Task: estimate the DFT-PBEsol result for monoclinic Al6 Ga2 N7 Si1 (No. 6) (far pair).
Answer: d_min(Si–Si) 4.635 angstrom

Q: What does DFT-r2SCAN give for a Ga atom occupying an In lattice site in chalcopyrite copper indium diselenide (1 in 8)?
A: The substitutional energy is 0.0 eV.